First-principles data

r2SCAN+rVV10 run on pristine cobalt (0001) substrate, surface Co atom (bonded to 9 Co, and to Cl and Ti of the adsorbate; 0.2 Å above the adsorbate-free surface's top heavy atom) beside the adsorbed product of the step TiCl4 → TiCl3* + Cl*, 1.19 nm⁻² coverage (remark: the product may have lower forms) finished: shortest Co–Co bond length = 2.45 angstrom, longest Co-Co bond distance = 2.53 angstrom, distance from surface Co to the bonded Cl atom of the adsorbate = 2.49 angstrom, distance from surface Co to the bonded Ti atom of the adsorbate = 3.05 angstrom